## HfSiO4 (I41/amd), N on O's site next to Si on Hf's site, charge -2, spin 1/2, about C1 symmetry, nucleus: O with 1 Si at 1.60 Å and 1 Hf at 2.01 Å, 2.55 Å from the atom with the most spin
HSE06 results
isotropic ¹⁷O hyperfine coupling a: -15.1 MHz
axial ¹⁷O hyperfine coupling b (A∥ = a + 2b): -3.39 MHz
quadrupole coupling eQVzz/h of ¹⁷O: -3.53 MHz
field-gradient asymmetry η: 0.21
net spin on the atom (in its Voronoi cell): 0.027 electrons
net s spin on the atom (in its PAW sphere): 0.002 electrons

## hexagonal Ti (P63/mmc), beryllium in an interstitial position (Be_i)
optB86b-vdW on r2SCAN geometries results
remark: not checked against measurements
solution energy (against bulk Be): 1.66 eV

## Si(111), with one H on each top Si atom, etch step (*Si)GeH2(OH) + H(g) → *Si• + GeH3(OH)(g) (H• breaking the last Ge-Si back bond, from the Ge side), 1.15 nm² cell
HSE06-D3(BJ)//r2SCAN+rVV10 results
remark: its k-points omit Γ, so the gap may be too wide
computed gap of the thin slab with its surface states (before the step): 1.85 eV
highest occupied level of the slab (before the step, relative to vacuum): -5.58 eV
lowest unoccupied level of the slab (before the step, relative to vacuum): -3.73 eV
computed gap of the thin slab with its surface states (at the transition state): 1.42 eV
computed gap of the thin slab with its surface states (after the step, with any gaseous product gone): 1.50 eV
highest occupied level of the slab (after the step, with any gaseous product gone, relative to vacuum): -5.30 eV

## Cl adatom on Al(100)
RPBE results
remark: not checked against measurements
adsorption energy from the free atom (negative if bound): -3.149 eV

## a single Co adatom on Ta(100)
r2SCAN+rVV10 results
distance to the nearest Ta atom (at its lowest site): 2.53 Å
height above the clean surface's outermost atom (at its lowest site): 1.38 Å
Bader charge (at its lowest site): -0.87 e
magnitude of its Hirshfeld spin moment (at its lowest site): 1.38 μB

## hexagonal aluminum nitride AlN (P63mc), Be substituting for Al at a mixed (a+c) threading dislocation, 1/3⟨11-23⟩ dislocation on (1-100), line parallel to [0001], energetically preferred core among those found, defect–defect distance along the line 10.0 Å
r2SCAN results
distance from Be to its nearest atom (in the bulk, charge -1): 1.82 Å
Löwdin charge of Be (in the bulk, charge -1): 1.57 e

## adatom of sulfur on the (100)-oriented tungsten surface, S at its most stable site, 1.2 atoms/nm²
rev-vdW-DF2 results
remark: this method missed its lab check on pure metals
adsorption energy (S taken from gaseous H2S minus H2, negative if exothermic): -3.19 eV

## B1-SrO/B1-BaO (111) superlattice, R-3m structure, 3/1 cation layers per period, no external stress, a ≤ b ≤ c in pseudocubic notation
LDA results
remark: not checked against measurements
lattice constant a: 5.161 Å
lattice constant b: 5.161 Å
lattice constant c: 5.161 Å
volume per formula unit: 34.37 Å³
largest deviation of a cell angle from 90°: 0.2 degrees

## 4H-SiC (P63mc), P on C's site next to interstitial H, on the quasi-cubic site of C, net spin 1 μB at charge +1 and 0 μB at charge 0, in a metastable form at charge +1
HISS results
remark: one charge is never the lowest (negative U); this method missed its lab check
transition level above valence band (+1/0): 0.63 eV
transition level below conduction band (+1/0): 3.05 eV

## amorphous gallium zinc oxide with an atomic Ga:Zn ratio of 1:2, Ga atom (bonded to 5 O; to 4 O without the defect; 3.66 Å from the defect) at an O vacancy (charge 0; the missing O was bonded to 1 Ga and 2 Zn; nearest metals Zn at 1.3 Å, Ga at 1.6 Å, Zn at 1.7 Å, Zn at 3.4 Å and Ga at 3.5 Å)
LAK on r2SCAN geometries results
remark: such values missed their lab check; a learned potential made the glass
quadrupole coupling C_Q of ⁷¹Ga: 15.8 MHz

## gaseous CuF(hfac)⁺, triplet, cation of: fluoro(hexafluoroacetylacetonato)copper
r2SCAN-D4//ωB97X-D3(BJ) results
remark: the singlet is spin-contaminated, so the true gap is probably about twice this; a ground state's spin is unsure
electronic energy of the singlet relative to the triplet: 0.08 eV

## SiHCl2 adsorbed on Si-terminated NbSi2(10-12) precovered with 16.3 F per nm², 1.53 nm² cell
RPBE//rev-vdW-DF2 results
remark: the same calculation in rev-vdW-DF2 missed its lab check on clean surfaces; the surface itself rearranges; the layer rearranges into a higher form than its reference, and a lower one may exist; an adsorbed state may be short-lived; the layer has a lower arrangement that the search missed; may include a further rebuilding of the surface
formation energy (against HCl(g), SiH4(g) and H2(g)): 0.33 eV
change in adsorption energy from the clean surface (positive if weaker): 1.88 eV

## amorphous indium gallium oxide with an atomic In:Ga ratio of 1:1, O atom (bonded to 3 Ga; 3.83 Å from the defect) at an O vacancy holding one H (charge -1; as H on metal; the missing O was bonded to 1 In and 2 Ga; nearest metals Ga at 2.0 Å, Ga at 2.2 Å, In at 2.3 Å, In at 2.8 Å and In at 3.5 Å)
r2SCAN results
remark: such values missed their lab check; a learned potential made the glass; metals trap two of the electrons, and in HSE06 such forms are almost never as stable as charge +1; includes a lasting rearrangement of the glass
quadrupole coupling C_Q of ¹⁷O: 4.08 MHz
field-gradient asymmetry η: 0.87

## tetragonal molybdenum silicide Mo5Si3 (I4/mcm), vacancy–nitrogen complex (V_Mo–N_i), vacancy on the 16k Mo site, in a hole beside the vacant site
r2SCAN results
remark: not checked against measurements
formation energy relative to that of N's most stable site (extreme Mo-rich limit, where a native defect costs no energy): 1.75 eV
formation energy relative to that of N's most stable site (extreme Si-rich limit, where a native defect costs no energy): 0.59 eV
formation energy relative to that of N's most stable site (chemical potentials midway between their two extremes): 0.91 eV

## amorphous gallium zinc oxide with an atomic Ga:Zn ratio of 5:1, Ga atom (neighbours O at 1.85, 1.89, 1.92, 1.93 and 2.14 Å; nearest metal Ga at 2.90 Å; 6.91 Å from the defect) at an O vacancy holding one H (charge 0; as H on metal; the missing O was bonded to 2 Ga and 1 Zn; nearest metals Ga at 1.6 Å, Zn at 2.1 Å, Ga at 2.8 Å, Ga at 3.1 Å and Ga at 3.2 Å)
LAK on r2SCAN geometries results
remark: a learned potential made the glass; this form is never the stable one in HSE06
net s spin on the atom (in its PAW sphere): 0.005 electrons
net p spin on the atom (in its PAW sphere): 0.004 electrons
net d spin on the atom (in its PAW sphere): 0.001 electrons

## wet-etch step in which HF2⁻, with NH4⁺ present, breaks the Si-Si bond of Si(OH)2-Si on an edge of a ten-atom silicon cluster terminated by H (cluster model of the (100) Si face), in aqueous solution, associative mechanism, 3 additional explicit waters, preformed etchant complex at 1 mol/L
ωB97M-V/C-PCM//B3LYP-D4 results
remark: this method missed its lab check
Gibbs energy of the reactant complex relative to the separated reactants (25 °C): 9.0 kJ/mol
Gibbs energy of the first transition state relative to the separated reactants (Si-F forms, 25 °C): 57.8 kJ/mol
Gibbs energy of the first intermediate relative to the separated reactants (adduct, 25 °C): 41.8 kJ/mol
Gibbs energy of the second transition state relative to the separated reactants (Si-Si breaks, 25 °C): 42.9 kJ/mol
Gibbs energy of the second intermediate relative to the separated reactants (with the bond broken and a new group on the center, 25 °C): 31.6 kJ/mol
Gibbs energy of the third transition state relative to the separated reactants (3 H transfers, 25 °C): 39.1 kJ/mol

## a Si dangling bond (backed by two O and one Si) near the interface of SiO2 on Si(110), 1.4 Å into the amorphous SiO2 from interface 1, total charge 0, reaction: Si-Cl + H2O → Si-OH + HCl
HISS results
remark: one path at one site in one model; a higher saddle may be missing; not checked against measurements
energy of the transition state relative to the neutral passivated site alone and H2O in the gas: 1.05 eV

## cubic In2O3, magnesium–hafnium complex (Mg_In–Hf_In), charge +1, spin 1/2, on the In site with 6 O at a mean 2.18 Å and the In site with 6 O at a mean 2.19 Å, about C1 symmetry, nucleus: In with 6 O at 2.12 to 2.29 Å, 2.29 Å from the atom with the most spin
r2SCAN on HSE06 geometries results
quadrupole coupling eQVzz/h of ¹¹⁵In: 166 MHz
net spin on the atom (in its Voronoi cell): -0.005 electrons

## cubic titanium nitride TiN (Fm-3m), (100) cleavage through a layer of substitutional V on Ti sites, 1 V per 4 primitive 2D cells (2.79 nm⁻²), neutral cell, cleavage plane between layers 2.12 Å apart, both faces expose Ti and N
r2SCAN+rVV10 on r2SCAN geometries results
remark: not checked against measurements
change in the relaxed work of separation per V atom (its segregation energy from the crystal to the new surface, negative if it embrittles): 0.13 eV
relative change in the relaxed work of separation (from the pure crystal's): 1.7 %
relaxed work of separation (both faces together): 3.64 J/m²

## Ru(0001) surface with a (2×2) overlayer of O in hcp hollows at 0.25 ML coverage, band of the umbrella of CH3 bonded to Si (3 modes per cell) at the reacting site after the step SiMe3(NMe2) → SiMe3* + NMe2*, cell covering 1.0 square nanometres
PBEsol results
remark: not checked against measurements; the product may have lower forms
infrared intensity (per cell, field normal to the surface): 6.5 km/mol

## HCOOH(ads) → HCO(ads) + OH(ads) on Rh(211) at an acac precoverage of 1.7 nm⁻², 1.78 nm² cell, acac: acetylacetonate
rev-vdW-DF2 results
remark: this method missed its lab check on clean surfaces' barriers; any barrier to entering the layer is left out
energy of the transition state relative to the gas-phase reactant: -0.45 eV

## amorphous gallium zinc oxide with an atomic Ga:Zn ratio of 1:5, Ga atom (with a share of the trapped electrons; neighbours O at 1.92, 2.01 and 2.02 Å; nearest metal Zn at 2.70 Å; 1.53 Å from the defect) at an O vacancy holding one H (charge -1; as H on metal; the missing O was bonded to 1 Ga and 2 Zn; nearest metals Ga at 1.5 Å, Zn at 1.5 Å, Zn at 1.9 Å, Zn at 3.1 Å and Zn at 3.2 Å)
HSE06 on r2SCAN geometries results
remark: such values missed their lab check; a learned potential made the glass; it may ionize in a larger cell; metals trap two of the electrons, and in HSE06 such forms are almost never as stable as charge +1
quadrupole coupling C_Q of ⁷¹Ga: -28.7 MHz
field-gradient asymmetry η: 0.23

## cubic BAs (F-43m), B-site Au at the 90° As-core Shockley partial, Burgers vector 1/6⟨112⟩, line along ⟨110⟩, glide plane (111), core structure: glide set, with the double-period reconstruction, one defect per 13.5 Å of line
HSE06 on r2SCAN geometries results
remark: not checked against measurements
most stable charge state (at the core, Fermi level 46% of the way up the gap): -2 e
most stable charge state (in the bulk, Fermi level 46% of the way up the gap): -1 e
transition level above the bulk valence band (+1/0, in the bulk): 0.21 eV
transition level above the bulk valence band (0/-1, in the bulk): 0.70 eV
transition level above the bulk valence band (-1/-2, in the bulk): 1.36 eV

## (111) surface of germanium with every outermost atom terminated by a single hydrogen atom, etch step (*Ge)3GeH + CF3(g) → (*Ge)3Ge• + CHF3(g) (CF3• taking H), computational cell spanning 1.25 nm² in the surface plane
HSE06-D3(BJ)//r2SCAN+rVV10 results
remark: its k-points omit Γ, so the gap may be too wide
computed gap of the thin slab with its surface states (before the step): 1.82 eV
highest occupied level of the slab (before the step, relative to vacuum): -4.87 eV
lowest unoccupied level of the slab (before the step, relative to vacuum): -3.05 eV
computed gap of the thin slab with its surface states (after the step, with any gaseous product gone): 0.90 eV
highest occupied level of the slab (after the step, with any gaseous product gone, relative to vacuum): -4.87 eV
lowest unoccupied level of the slab (after the step, with any gaseous product gone, relative to vacuum): -3.97 eV